DFT results

corundum-type Ga2O3
functional: GLLB-SC
calculated direct band gap: 5.071 eV
measured: smallest direct gap = 5.3 eV (α (corundum))